Calculated properties

r2SCAN+rVV10 gives a Pca2_1 HfO2 (001) slab in vacuum (6 cation layers) (polar axis c, 1×2 cell, with 2 × (OH⁻ added on the positive face and H⁺ added on the negative face) per 52 Å² cell) (remark: not checked against measurements; sensitive to the arrangement of H) a vacuum level of the positively polarized surface relative to the negatively polarized surface of 1.07 eV.
LDA on r2SCAN+rVV10 geometries gives a free-standing (111) film of 5 cation layers cut from polar orthorhombic (Pca21) Hf0.5Zr0.5O2 (polar axis c, Hf and Zr in alternate planes, with 4 H2O taken up on each face and 1 × (H⁺ taken off on the positive face and H⁺ added on the negative face) per 45 Å² cell) (remark: not checked against measurements; some molecules are loosely bound and turn easily; sensitive to the arrangement of H) a vacuum level of the positively polarized surface relative to the negatively polarized surface of 0.63 eV.
HSE06 on r2SCAN+rVV10 geometries predicts that a Pca2_1 ZrO2 (111) slab in vacuum (2 cation layers) (polar axis c, with 1 × (OH⁻ added on the positive face and H⁺ added on the negative face) per 46 Å² cell) (remark: not checked against measurements; sensitive to the arrangement of H) has a vacuum level of the positively polarized surface relative to the negatively polarized surface of 0.34 eV and a shift in bulk-based ionization potential from the bare-slab value (averaged over both surfaces) of -0.55 eV.